Simulation summary

Q: What does PET-OMat-S (machine-learned potential) give for a Mn-on-S substitution (site 1 of 3) in TiS₃ (titanium trisulphide) [P2₁/m, no. 11] (1 in 24) (remark: doubtful: it includes the strain energy of another functional's geometry)?
A: The substitution energy is 0.55 eV.